amorphous In-Ga-Zn-O (In:Ga:Zn = 2:3:1), O atom (bonded to 3 In; 3.69 Å from the defect) at an O vacancy (charge +2; the missing O was bonded to 2 In and 1 Ga; nearest metals In at 1.7 Å, Ga at 2.1 Å, In at 2.5 Å, Ga at 2.8 Å and Zn at 3.0 Å) | LAK on r²SCAN geometries (remark: such values missed their lab check; a learned potential made the glass; includes a lasting rearrangement of the glass) | oxygen-17 quadrupolar coupling C_Q: 5.12 MHz
amorphous In-Ga-Zn-O (In:Ga:Zn = 1:2:1), O atom (bonded to 1 In and 2 Ga at 1.88 to 2.15 Å), defect-free, melt-quenched sample 7 | HSE06 on r²SCAN geometries (remark: such values missed their lab check; a learned potential made the glass; the sign means little, as η is near 1) | oxygen-17 quadrupolar coupling C_Q: 3.79 MHz
amorphous indium zinc oxide with an atomic In:Zn ratio of 1:2, O atom (bonded to 2 In and 2 Zn; 3.29 Å from the defect) at an O vacancy holding one H (charge +1; as H on metal; the missing O was bonded to 2 In and 2 Zn; nearest metals Zn at 1.9 Å, In at 2.1 Å, In at 2.2 Å, Zn at 2.7 Å and Zn at 3.4 Å) | LAK on r²SCAN geometries (remark: such values missed their lab check; a learned potential made the glass; includes a lasting rearrangement of the glass) | oxygen-17 quadrupolar coupling C_Q: 2.20 MHz
amorphous InGaZnO₄ with a low mass density of 4.75 g cm⁻³, O atom (neighbours In at 2.08 Å (which has 4 O), In at 2.09 Å (5 O), In at 2.13 Å (3 O); 2.43 Å from the defect) at an O vacancy (charge 0; the missing O was bonded to 2 In and 1 Ga; nearest metals In at 1.5 Å, Ga at 1.7 Å, Zn at 2.5 Å, In at 2.7 Å and Ga at 3.0 Å) | HSE06 on r²SCAN geometries (remark: such values missed their lab check; a learned potential made the glass; includes a lasting rearrangement of the glass) | oxygen-17 quadrupolar coupling C_Q: 5.91 MHz | electric-field-gradient (EFG) asymmetry η: 0.36
amorphous indium gallium oxide with an atomic In:Ga ratio of 2:1, O atom (bonded to 3 In at 2.07 to 2.13 Å), defect-free, melt-quenched sample 7 | HSE06 on r²SCAN geometries (remark: such values missed their lab check; a learned potential made the glass) | oxygen-17 quadrupolar coupling C_Q: 4.62 MHz
amorphous In-Ga-Zn-O (In:Ga:Zn = 3:1:2), O atom (bonded to 2 In and 2 Zn; 3.87 Å from the defect) at interstitial H (charge +1; as a hydroxyl; nearest metals In at 2.4 Å, In at 2.4 Å, Ga at 2.4 Å, Zn at 2.6 Å and Zn at 3.2 Å) | LAK on r²SCAN geometries (remark: such values missed their lab check; a learned potential made the glass; the sign means little, as η is near 1) | oxygen-17 quadrupolar coupling C_Q: 2.10 MHz
amorphous In-Ga-Zn oxide (In:Ga:Zn = 2:1:1), O atom (bonded to 2 In, 1 Ga and 1 Zn; 3.24 Å from the defect) at an O vacancy holding one H (charge +1; as H on metal; the missing O was bonded to 1 In, 2 Ga and 1 Zn; nearest metals Ga at 1.8 Å, Zn at 1.8 Å, In at 2.2 Å, Ga at 2.9 Å and In at 3.7 Å) | r²SCAN (remark: such values missed their lab check; a learned potential made the glass) | oxygen-17 quadrupolar coupling C_Q: 1.92 MHz | electric-field-gradient (EFG) asymmetry η: 0.84
amorphous gallium zinc oxide with an atomic Ga:Zn ratio of 2:1, O atom (of a hydroxyl; neighbours Ga at 1.86 Å (which has 4 O), Ga at 2.00 Å (5 O); H at 0.979 Å; 0.98 Å from the defect) at interstitial H (charge -1; as a hydroxyl; nearest metals Ga at 2.4 Å, Ga at 2.6 Å, Ga at 2.9 Å, Zn at 3.0 Å and Ga at 3.1 Å) | r²SCAN (remark: such values missed their lab check; a learned potential made the glass; metals trap two of the electrons) | oxygen-17 quadrupolar coupling C_Q: 7.59 MHz | electric-field-gradient (EFG) asymmetry η: 0.64
amorphous In-Ga-Zn-O (In:Ga:Zn = 2:1:3), O atom (bonded to 2 In and 2 Zn; 3.58 Å from the defect) at an O vacancy (charge 0; the missing O was bonded to 1 In and 3 Zn; nearest metals In at 1.4 Å, Zn at 1.9 Å, Zn at 2.0 Å, Zn at 2.2 Å and Zn at 3.2 Å) | HSE06 on r²SCAN geometries (remark: such values missed their lab check; a learned potential made the glass) | oxygen-17 quadrupolar coupling C_Q: -2.88 MHz
amorphous indium gallium oxide with an atomic In:Ga ratio of 3:1, O atom (bonded to 4 In; 2.96 Å from the defect) at an O vacancy (charge +2; the missing O was bonded to 3 In; nearest metals In at 2.5 Å, In at 2.6 Å, In at 2.9 Å, Ga at 3.1 Å and In at 3.2 Å) | LAK on r²SCAN geometries (remark: such values missed their lab check; a learned potential made the glass; includes a lasting rearrangement of the glass) | oxygen-17 quadrupolar coupling C_Q: -3.28 MHz
amorphous In-Zn oxide (In:Zn = 2:1), O atom (bonded to 3 In and 1 Zn at 1.99 to 2.29 Å), defect-free, quenched sample 8 | HSE06 on r²SCAN geometries (remark: such values missed their lab check; a learned potential made the glass) | oxygen-17 quadrupolar coupling C_Q: -1.99 MHz
amorphous In-Ga-Zn-O (In:Ga:Zn = 10:1:1), O atom (bonded to 2 In and 1 Ga; 2.76 Å from the defect) at an O vacancy (charge +2; the missing O was bonded to 4 In; nearest metals In at 2.1 Å, In at 2.4 Å, In at 2.4 Å, In at 2.7 Å and In at 3.6 Å) | HSE06 on r²SCAN geometries (remark: such values missed their lab check; a learned potential made the glass) | oxygen-17 quadrupolar coupling C_Q: 3.32 MHz
amorphous In-Ga-Zn oxide (In:Ga:Zn = 1:4:1), O atom (bonded to 3 Ga; 2.56 Å from the defect) at an O vacancy holding one H (charge +1; as H on metal; the missing O was bonded to 1 In, 1 Ga and 1 Zn; nearest metals Ga at 2.1 Å, Zn at 2.1 Å, In at 2.7 Å, Ga at 2.7 Å and Zn at 3.1 Å) | r²SCAN (remark: such values missed their lab check; a learned potential made the glass) | oxygen-17 quadrupolar coupling C_Q: 4.11 MHz | electric-field-gradient (EFG) asymmetry η: 0.72
amorphous In-Ga-Zn oxide (In:Ga:Zn = 1:1:2), O atom (bonded to 4 Zn; 3.70 Å from the defect) at interstitial H (charge +1; as a hydroxyl; nearest metals Zn at 2.4 Å, Zn at 2.6 Å, Ga at 2.6 Å, In at 2.8 Å and Ga at 2.8 Å) | r²SCAN (remark: such values missed their lab check; a learned potential made the glass) | oxygen-17 quadrupolar coupling C_Q: 1.92 MHz | electric-field-gradient (EFG) asymmetry η: 0.71
amorphous gallium zinc oxide with an atomic Ga:Zn ratio of 5:1, O atom (bonded to 3 Ga; 3.07 Å from the defect) at an O vacancy with one H 3.9 Å away (charge +1; as H on metal; the missing O was bonded to 3 Ga; the metals nearest to the vacant site are Ga at 1.8 Å, Ga at 2.1 Å, Ga at 2.4 Å, Ga at 2.9 Å and Ga at 3.2 Å) | HSE06 on r²SCAN geometries (remark: such values missed their lab check; a learned potential made the glass) | oxygen-17 quadrupolar coupling C_Q: 6.24 MHz
Ga₂O₃ in the amorphous phase, O atom (of a hydroxyl; neighbours Ga at 1.88 Å (which has 4 O), Ga at 1.96 Å (6 O); H at 0.978 Å; 0.98 Å from the defect) at interstitial H (charge +1; as a hydroxyl; nearest metals Ga at 2.4 Å, Ga at 2.5 Å, Ga at 2.5 Å, Ga at 2.6 Å and Ga at 3.0 Å) | LAK on r²SCAN geometries (remark: such values missed their lab check; a learned potential made the glass; the sign means little, as η is near 1) | oxygen-17 quadrupolar coupling C_Q: 6.27 MHz | electric-field-gradient (EFG) asymmetry η: 0.91
amorphous In-Ga-Zn-O (In:Ga:Zn = 4:1:1), O atom (bonded to 2 In and 1 Ga; 3.85 Å from the defect) at an O vacancy (charge +2; the missing O was bonded to 4 In; nearest metals In at 2.0 Å, In at 2.6 Å, In at 2.6 Å, In at 2.7 Å and In at 3.6 Å) | r²SCAN (remark: such values missed their lab check; a learned potential made the glass; includes a lasting rearrangement of the glass) | oxygen-17 quadrupolar coupling C_Q: 5.97 MHz | electric-field-gradient (EFG) asymmetry η: 0.44
amorphous gallium zinc oxide with an atomic Ga:Zn ratio of 1:1, O atom (bonded to 2 Ga and 1 Zn at 1.81 to 1.94 Å), defect-free, melt-quenched sample 3 | HSE06 on r²SCAN geometries (remark: such values missed their lab check; a learned potential made the glass) | oxygen-17 quadrupolar coupling C_Q: -4.67 MHz
amorphous In-Ga-Zn oxide (In:Ga:Zn = 1:3:6), O atom (bonded to 2 Ga and 1 Zn; 2.84 Å from the defect) at an O vacancy (charge +2; the missing O was bonded to 1 Ga and 3 Zn; nearest metals Zn at 2.2 Å, Ga at 2.3 Å, Zn at 2.5 Å, Zn at 2.6 Å and Ga at 3.1 Å) | r²SCAN (remark: such values missed their lab check; a learned potential made the glass; includes a lasting rearrangement of the glass) | oxygen-17 quadrupolar coupling C_Q: 4.21 MHz | electric-field-gradient (EFG) asymmetry η: 0.15
amorphous In-Ga-Zn-O (In:Ga:Zn = 1:1:4), O atom (bonded to 1 Ga and 2 Zn; to 1 Ga and 3 Zn without the defect; 3.79 Å from the defect) at interstitial H (charge -1; as a hydroxyl; nearest metals Ga at 2.5 Å, Zn at 2.6 Å, Zn at 2.6 Å, Zn at 2.9 Å and Ga at 2.9 Å) | HSE06 on r²SCAN geometries (remark: such values missed their lab check; a learned potential made the glass; it may ionize in a larger cell; metals trap two of the electrons, and in HSE06 such forms are almost never as stable as charge +1) | oxygen-17 quadrupolar coupling C_Q: -3.72 MHz
amorphous In-Ga-Zn-O (In:Ga:Zn = 3:2:1), O atom (bonded to 3 In and 1 Zn at 2.02 to 2.34 Å), defect-free, melt-quenched sample 6 | HSE06 on r²SCAN geometries (remark: such values missed their lab check; a learned potential made the glass) | oxygen-17 quadrupolar coupling C_Q: 3.03 MHz
amorphous indium gallium oxide with an atomic In:Ga ratio of 1:1, O atom (bonded to 1 In and 2 Ga; 3.00 Å from the defect) at an O vacancy holding one H (charge +1; as H on metal; the missing O was bonded to 1 In and 2 Ga; nearest metals Ga at 1.6 Å, In at 2.2 Å, Ga at 2.8 Å, In at 3.4 Å and Ga at 3.6 Å) | HSE06 on r²SCAN geometries (remark: such values missed their lab check; a learned potential made the glass; includes a lasting rearrangement of the glass) | oxygen-17 quadrupolar coupling C_Q: 2.80 MHz
amorphous gallium zinc oxide with an atomic Ga:Zn ratio of 1:5, O atom (bonded to 1 Ga and 2 Zn; 3.88 Å from the defect) at interstitial H (charge +1; as a hydroxyl; nearest metals Zn at 2.3 Å, Zn at 2.3 Å, Zn at 2.5 Å, Zn at 2.6 Å and Zn at 2.6 Å) | HSE06 on r²SCAN geometries (remark: such values missed their lab check; a learned potential made the glass) | oxygen-17 quadrupolar coupling C_Q: 3.97 MHz
amorphous indium zinc oxide with an atomic In:Zn ratio of 1:3, O atom (bonded to 1 In and 3 Zn; 3.45 Å from the defect) at an O vacancy (charge 0; the missing O was bonded to 1 In and 3 Zn; nearest metals In at 1.7 Å, Zn at 1.8 Å, Zn at 2.1 Å, Zn at 2.5 Å and In at 3.3 Å) | r²SCAN (remark: such values missed their lab check; a learned potential made the glass; it may ionize in a larger cell) | oxygen-17 quadrupolar coupling C_Q: 2.22 MHz | electric-field-gradient (EFG) asymmetry η: 0.71
amorphous indium gallium oxide with an atomic In:Ga ratio of 1:2, O atom (bonded to 1 In and 2 Ga; 2.58 Å from the defect) at interstitial H (charge -1; as H on metal; nearest metals In at 1.8 Å, In at 2.0 Å, Ga at 2.7 Å, Ga at 2.9 Å and Ga at 3.0 Å) | HSE06 on r²SCAN geometries (remark: such values missed their lab check; a learned potential made the glass; usually not the lowest form at this charge) | oxygen-17 quadrupolar coupling C_Q: -5.12 MHz
amorphous In-Ga-Zn oxide (In:Ga:Zn = 5:1:6), O atom (bonded to 1 Ga and 3 Zn; 3.00 Å from the defect) at an O vacancy (charge 0; the missing O was bonded to 2 In and 1 Ga; nearest metals In at 1.6 Å, Ga at 1.7 Å, In at 2.4 Å, Zn at 3.3 Å and In at 3.6 Å) | LAK on r²SCAN geometries (remark: such values missed their lab check; a learned potential made the glass; it may ionize in a larger cell; the sign means little, as η is near 1) | oxygen-17 quadrupolar coupling C_Q: -2.47 MHz
amorphous In-Ga-Zn-O (In:Ga:Zn = 2:1:2), O atom (bonded to 4 In; 3.37 Å from the defect) at an O vacancy (charge +2; the missing O was bonded to 3 In; nearest metals In at 2.3 Å, In at 2.4 Å, In at 2.5 Å, Zn at 3.2 Å and In at 3.4 Å) | HSE06 on r²SCAN geometries (remark: such values missed their lab check; a learned potential made the glass; includes a lasting rearrangement of the glass) | oxygen-17 quadrupolar coupling C_Q: -2.28 MHz
amorphous In-Zn oxide (In:Zn = 1:1), O atom (bonded to 4 In at 2.07 to 2.26 Å), defect-free, quenched sample 5 | r²SCAN (remark: such values missed their lab check; a learned potential made the glass) | oxygen-17 quadrupolar coupling C_Q: -1.48 MHz | electric-field-gradient (EFG) asymmetry η: 0.61
amorphous indium zinc oxide with an atomic In:Zn ratio of 5:1, O atom (bonded to 3 In and 1 Zn; 3.11 Å from the defect) at an O vacancy (charge 0; the missing O was bonded to 3 In; nearest metals In at 1.6 Å, In at 1.9 Å, In at 2.1 Å, In at 3.6 Å and In at 3.6 Å) | r²SCAN (remark: such values missed their lab check; a learned potential made the glass; the sign means little, as η is near 1) | oxygen-17 quadrupolar coupling C_Q: 2.51 MHz | electric-field-gradient (EFG) asymmetry η: 0.90
amorphous gallium zinc oxide with an atomic Ga:Zn ratio of 1:2, O atom (bonded to 2 Ga and 1 Zn; 2.99 Å from the defect) at an O vacancy holding one H (charge +1; as H on metal; the missing O was bonded to 1 Ga and 3 Zn; nearest metals Ga at 1.8 Å, Zn at 2.3 Å, Zn at 2.4 Å, Zn at 2.5 Å and Zn at 3.6 Å) | r²SCAN (remark: such values missed their lab check; a learned potential made the glass) | oxygen-17 quadrupolar coupling C_Q: 5.90 MHz | electric-field-gradient (EFG) asymmetry η: 0.37
amorphous In-Ga-Zn-O (In:Ga:Zn = 5:1:3), O atom (bonded to 2 In and 2 Zn; 2.90 Å from the defect) at an O vacancy with one H 2.5 Å away (charge -1; as H on metal; the missing O was bonded to 2 In, 1 Ga and 1 Zn; the metals nearest to the vacant site are In at 1.8 Å, In at 1.9 Å, In at 2.7 Å, In at 3.3 Å and Ga at 3.6 Å) | HSE06 on r²SCAN geometries (remark: such values missed their lab check; a learned potential made the glass; it may ionize in a larger cell; metals trap two of the electrons, and in HSE06 such forms are almost never as stable as charge +1) | oxygen-17 quadrupolar coupling C_Q: -1.87 MHz
In₂O₃ in the amorphous phase, O atom (bonded to 4 In at 2.15 to 2.42 Å), defect-free, melt-quenched sample 6 | r²SCAN (remark: such values missed their lab check; a learned potential made the glass) | oxygen-17 quadrupolar coupling C_Q: 4.22 MHz | electric-field-gradient (EFG) asymmetry η: 0.09